First-principles data

Within r2SCAN meta-GGA, K₆Na₁₄MgTl₁₈ (Pm3̄, #200) is found to have a calculated Eg (direct) of 0.39 eV and a calculated fundamental gap including spin–orbit effects of 0.00 eV. C₁₅H₂₀N₂O₃ (Cc, #9) was studied in HSE06 hybrid DFT, where its calculated Eg (direct) equals 4.54 eV and its calculated fundamental gap including spin–orbit effects equals 4.54 eV. Within HSE06 hybrid DFT, GaGeCl (Cmcm, #63) is found to have a calculated Eg (direct) of 1.05 eV and a calculated fundamental gap including spin–orbit effects of 1.05 eV. Within HSE06 hybrid DFT, Na3Y2InO6 (C2/m) is found to have a calculated Eg (direct) of 4.90 eV and a calculated fundamental gap including spin–orbit effects of 4.76 eV. SrSc2O4 (Pnma) was studied in GW (G0W0@r2SCAN), where its calculated Eg (direct) equals 5.93 eV, its Z_VBM equals 0.77, its spectral weight of the quasiparticle peak at the CBM equals 0.81, its calculated fundamental gap including spin–orbit effects equals 5.93 eV and its calculated SOC-corrected minimum direct gap equals 5.93 eV. Within HSE06 hybrid DFT, BaThBr₆ (Pmma, #51) is found to have a calculated Eg (direct) of 4.01 eV, a calculated fundamental gap including spin–orbit effects of 3.87 eV and a calculated SOC-corrected minimum direct gap of 3.87 eV. Within HSE06 hybrid DFT, TlCdPuCl6 (P-31c) is found to have a calculated Eg (direct) of 3.63 eV. Within HSE06 hybrid DFT, Pu₂O₅ (C2/c, #15) is found to have a calculated Eg (direct) of 2.33 eV. LiPaNS (R3̄m, #166) was studied in HSE06 hybrid DFT, where its calculated Eg (direct) equals 0.71 eV. Within HSE06 hybrid DFT, CmS2 (P21/c) is found to have a calculated Eg (direct) of 1.30 eV and a calculated fundamental gap including spin–orbit effects of 1.28 eV. Li₂PbThSe₄ (P2/m, #10) was studied in r2SCAN+rVV10, where its calculated Eg (direct) equals 1.77 eV and its calculated fundamental gap including spin–orbit effects equals 1.47 eV. BeSnAsP (Cc, #9) was studied in HSE06 hybrid DFT, where its calculated Eg (direct) equals 1.55 eV, its calculated fundamental gap including spin–orbit effects equals 1.33 eV and its calculated SOC-corrected minimum direct gap equals 1.49 eV. In(TeO₃)F (P2₁/c, #14) was studied in GW (G0W0@r2SCAN), where its calculated Eg (direct) equals 5.72 eV, its Z_VBM equals 0.78, its spectral weight of the quasiparticle peak at the CBM equals 0.82, its calculated fundamental gap including spin–orbit effects equals 5.58 eV and its calculated SOC-corrected minimum direct gap equals 5.68 eV. Within r2SCAN+rVV10, LiAu(IO₃)₄ (P1̄, #2) is found to have a calculated Eg (direct) of 2.15 eV and a calculated fundamental gap including spin–orbit effects of 2.08 eV. Within HSE06 hybrid DFT, C17H20O (Cc) is found to have a calculated Eg (direct) of 4.56 eV and a calculated fundamental gap including spin–orbit effects of 4.51 eV. Within HSE06 hybrid DFT, Y2MnO2Se2 (P-4m2) is found to have a calculated Eg (direct) of 3.28 eV.